crystal, space group, system, method, remark, result
trigonal Co4 Ru3 Sn2, "P-3m1, No. 164", -, GGA-PBEsol, not the ground state, average DOS within approximately ±0.2 eV of the Fermi level 1.309 states/eV per atom; near-E_F spin polarization -20.02 %; maximum local spin moment 1.371 μ_B
tetragonal Ni1 Rh1 Ti4, "P4/mmm, No. 123", -1% (001) biaxial strain, WC, "doubtful: the average over energy may be far from the value at the Fermi level itself, and can even change the other way", average DOS within approximately ±0.2 eV of the Fermi level 0.703 states/eV per atom
FeB-type titanium monosilicide, "Pnma, No. 62", applied [001]–[100] shear of +2.4%, LDA, -, average DOS within approximately ±0.2 eV of the Fermi level 0.322 states/eV per atom
rhombohedral Au2 C3 Ga2, "R3m, No. 160", at the lattice parameters of Au2Al2C3, GGA-PBEsol, -, average DOS within approximately ±0.2 eV of the Fermi level 0.322 states/eV per atom
tetragonal ordered Fe3Si0.5Ge0.5, "P4/mmm, No. 123", without spin polarization, r²SCAN, -, average DOS within approximately ±0.2 eV of the Fermi level 1.592 states/eV per atom
tetragonal Co1 Hg4 Y5, "P4/mmm, No. 123", under 1 GPa pressure, HSE03, -, average DOS within approximately ±0.2 eV of the Fermi level 0.558 states/eV per atom; near-E_F spin polarization 0.31 %; maximum local spin moment 1.795 μ_B
HfTiGe, P-62m, -, r²SCAN, -, average DOS within approximately ±0.2 eV of the Fermi level 0.475 states/eV per atom
Sc2SbAs, R-3m, -, GGA-PBEsol, -, average DOS within approximately ±0.2 eV of the Fermi level 0.199 states/eV per atom; avg. Fermi velocity v_F 6.632 10⁵ m/s; G_VRH 44.47 GPa; polycrystalline Young's modulus (Hill) 112.9 GPa; stiffness matrix element C11 134.5 GPa; stiffness matrix element C12 45.28 GPa
tetragonal Cu2 Ge4 V1 Zr1, "P4mm, No. 99", -, BLYP, -, average DOS within approximately ±0.2 eV of the Fermi level 0.345 states/eV per atom
L12 Ni3Sn, -, -1.2% [001] uniaxial strain, HSE06, "doubtful: the average over energy may be far from the value at the Fermi level itself, and can even change the other way", average DOS within approximately ±0.2 eV of the Fermi level 0.359 states/eV per atom
orthorhombic Al3 Nb1 Ru3 Ti1, "Pmm2, No. 25", -, r²SCAN, -, average DOS within approximately ±0.2 eV of the Fermi level 0.681 states/eV per atom
orthorhombic Ag1 Ir2 Ru4, "Imm2, No. 44", under 2 GPa pressure, GGA-PBEsol, -, average DOS within approximately ±0.2 eV of the Fermi level 0.955 states/eV per atom
tetragonal Cr1 N2 Nb1 W2, "P4mm, No. 99", -, OFR2, -, average DOS within approximately ±0.2 eV of the Fermi level 0.335 states/eV per atom
tetragonal Rh5 Ru1 Ti2, "I4/mmm, No. 139", -, GGA-PBEsol, -, average DOS within approximately ±0.2 eV of the Fermi level 1.013 states/eV per atom
cubic Ba2 Co1 La1 O6, "Fm-3m, No. 225", -, r2SCAN+SOC, -, average DOS within approximately ±0.2 eV of the Fermi level 0.531 states/eV per atom; maximum local spin moment 1.479 μ_B; largest absolute orbital contribution to an atom's magnetic moment 0.089 μ_B
tetragonal Hf1 Ni1 Rh1 Zn1, "I-4m2, No. 119", -, OFR2, -, average DOS within approximately ±0.2 eV of the Fermi level 0.336 states/eV per atom; avg. Fermi velocity v_F 5.884 10⁵ m/s
tetragonal Ni3 Pd2 Rh1, "P4/mmm, No. 123", at the lattice parameters of RhPt3Pd2, GGA-PBEsol, -, average DOS within approximately ±0.2 eV of the Fermi level 1.678 states/eV per atom; near-E_F spin polarization -63.73 %; maximum local spin moment 0.911 μ_B
rhombohedral Ag3 Al1 Ni3 Ru1, "R3m, No. 160", -, r²SCAN, -, average DOS within approximately ±0.2 eV of the Fermi level 0.569 states/eV per atom; near-E_F spin polarization -19.12 %; maximum local spin moment 1.727 μ_B
monoclinic Co2 Ni2 Pd1 Pt5, "P2/m, No. 10", -, PBEsol+SOC, -, average DOS within approximately ±0.2 eV of the Fermi level 1.237 states/eV per atom; maximum local spin moment 1.847 μ_B; largest absolute orbital contribution to an atom's magnetic moment 0.088 μ_B
trigonal Co2 Ga3, "P-3m1, No. 164", -, rev-vdW-DF2, -, average DOS within approximately ±0.2 eV of the Fermi level 0.830 states/eV per atom
Re2SSeTe2, R3m, -, GAM, -, average DOS within approximately ±0.2 eV of the Fermi level 0.870 states/eV per atom
Hf2OsIn, P4/mmm, -, GGA-PBEsol, doubtful, average DOS within approximately ±0.2 eV of the Fermi level 0.655 states/eV per atom; avg. Fermi velocity v_F 3.060 10⁵ m/s
Nb6CuAsP, P-6, "+2.4% biaxial strain in the (0001) plane, other dimensions held", r2SCAN+SOC, -, average DOS within approximately ±0.2 eV of the Fermi level 0.849 states/eV per atom; strain energy 21.71 meV/atom; half-trace of the in-plane stress tensor (compression negative) 8.358 GPa
tetragonal Ir1 Si3 Y1, "I4mm, No. 107", -, LDA, -, average DOS within approximately ±0.2 eV of the Fermi level 0.293 states/eV per atom